DFT results

When MgO3Si (perovskite, Pnma) is measured, the shear modulus is 175 GPa (298 K). When MgO3Si (phase not stated) is measured, the Young's modulus is 90 GPa (ceramic). high-temperature clinoenstatite (MgO3Si) (non-spin-polarized) was studied in r2SCAN+U+rVV10, where its shear modulus equals 68.9 GPa and its Young's modulus equals 175 GPa. Mg4Ni3Mn5O16 [P2/m] was studied in r2SCAN+U, where its shear modulus equals 85 GPa and its Young's modulus equals 212 GPa.